Computed values

VRuCoSi3 in R3m, neutral point defect H_i, 24-atom cell by rev-vdW-DF2 => density of states within about 0.4 eV of the Fermi level 0.532 states/eV per atom
Ga3Al3PAs5 in P1 by HSE12s => computed widest gap near the Fermi level 2.012 eV, computed gap between filled and empty levels 2.012 eV
LaOsGe3 in I4mm, point defect Sn_Ge (6-fold site), 16.7% Sn by HSE06 => density of states within about 0.4 eV of the Fermi level 0.299 states/eV per atom
Rh2Ga5 in P-1, neutral point defect V_Rh, 28-atom cell by r²SCAN+SOC => density of states within about 0.4 eV of the Fermi level 0.247 states/eV per atom
Ba2Au6AgZn in C2/m by HSE12s => density of states within about 0.2 eV of the Fermi level 0.313 states/eV per atom
PtPd3P in C2/m, Ag substituting for Pt, 1 in 6 by SG4 => density of states within about 0.4 eV of the Fermi level 0.460 states/eV per atom
Sr2CrNbO6 in C2/m, point defect F_O (5-fold site), 1 in 18 by N12 (remark: not the ground state) => net spin moment of the cell 7.999 μB, largest spin moment on one atom 2.478 μB
Sn2Te3 in R-3m, neutral point defect H_i, 35-atom cell by HSE06 => density of states within about 0.4 eV of the Fermi level 0.425 states/eV per atom
KNa2Cu3P2 in R-3m, point defect Mg_Na, 1 in 8 by PBEsol => computed gap between filled and empty levels 0.000 eV
(11-20) Sc4Ag2CuAl surface in R-3m, 9.5 Å film by HISS => work function 3.71 eV
ScFeGe in I4/mmm, (001) surface, 12.5 Å film by r2SCAN (remark: doubtful: it includes the strain energy of another functional's geometry) => surface energy 0.79 J/m²
CaAgGe2, slab model of the (010) surface, about 8 Å thick (on the ordered crystal's own axes) by v2-sregTM => work function 4.09 eV
(11-20) Co2AgAl4 surface in R3m, 4.2 Å film by WC => work function 3.97 eV
Al2Ga3N3As2 in C2 by PET-OMat-S+D3(BJ) (machine-learned potential) => shear modulus (Hill average) 70.16 GPa, Young's modulus (Hill average) 176.2 GPa, highest zone-centre vibration of the computed cell 619.1 cm⁻¹, energy of mixing from Al5N3As2 and Ga5N3As2 in the C2 structure -39.51 meV/atom, Poisson's ratio (Hill average) 0.256, Vickers hardness (empirical estimate) 10.59 GPa
K4Re2OCl10 in Fmmm, point defect Al_Re, 1 in 4 by MS1 (remark: not the ground state) => computed widest gap near the Fermi level 1.315 eV, computed gap between filled and empty levels 0.169 eV
Mg2Pt5Sb in Pbam by AM05 => density of states within about 0.4 eV of the Fermi level 0.368 states/eV per atom